According to r²SCAN+rVV10, AsHgSb (space group R3m) has a shear modulus of 10.3 GPa, a Young's modulus of 26.3 GPa, a Poisson ratio of 0.27, a density of 7.66 g/cm³, a hydrostatic bulk modulus of 12.3 GPa and a universal anisotropy index of 3.4.
At the r2SCAN level, AlLi$_{2}$Rh (space group F-43m) shows a shear modulus of 40.1 GPa, a Young's modulus of 104 GPa, a Poisson ratio of 0.30, a density of 4.51 g/cm³, a hydrostatic bulk modulus of 86.8 GPa and a universal anisotropy index of 1.1.
At the r2SCAN level, Ag$_{3}$Al$_{2}$Y (space group Cmmm) shows a shear modulus of 52.2 GPa, a Young's modulus of 133 GPa, a Poisson ratio of 0.28, a density of 6.81 g/cm³, a hydrostatic bulk modulus of 98.9 GPa and a universal anisotropy index of 0.09.
At the r2SCAN level, Ca3Pt3Ge (space group C2/m) shows a shear modulus of 25.7 GPa, a Young's modulus of 69.1 GPa, a Poisson ratio of 0.34, a density of 8.38 g/cm³, a hydrostatic bulk modulus of 73.2 GPa and a universal anisotropy index of 0.45.
At the r²SCAN+rVV10 level, As$_{4}$BiLa$_{5}$ (space group R-3m) shows a shear modulus of 39.8 GPa, a Young's modulus of 99.7 GPa, a Poisson ratio of 0.25, a density of 6.51 g/cm³, a hydrostatic bulk modulus of 67.4 GPa and a universal anisotropy index of 1.0.
According to r2SCAN, Bi$_{2}$CSc$_{4}$ (space group I4/mmm) has a shear modulus of 40.6 GPa, a Young's modulus of 103 GPa, a Poisson ratio of 0.27, a density of 6.61 g/cm³, a hydrostatic bulk modulus of 73.8 GPa and a universal anisotropy index of 1.0.
According to r2SCAN, Cu$_{2}$GeP$_{2}$SiZr$_{2}$ (space group P-4m2) has a shear modulus of 93.2 GPa, a Young's modulus of 229 GPa, a Poisson ratio of 0.23, a density of 6.34 g/cm³, a hydrostatic bulk modulus of 141 GPa and a universal anisotropy index of 0.11.
According to r2SCAN, CrMg$_{2}$N$_{4}$Zn (space group I-42m) has a shear modulus of 67.0 GPa, a Young's modulus of 174 GPa, a Poisson ratio of 0.30, a density of 3.93 g/cm³, a hydrostatic bulk modulus of 146 GPa and a universal anisotropy index of 0.39.